{"formula": "clean C(100)-(2×1) surface of diamond, with symmetric dimers, after uptake of 15.8 H atoms/nm²", "case": "1.01 nm² supercell", "xc": "r2SCAN+rVV10", "remark": "from a provisional projection; r2SCAN+rVV10's magnetism here may be an artefact", "mean ICOHP in the starting surface of the carbon–carbon back bonds that remain intact, surface C subsequently bonded to 1 added H [eV]": -12.84, "bond-averaged ICOHP for intact back bonds from surface C with 1 added H to neighboring C, after modification [eV]": -10.08}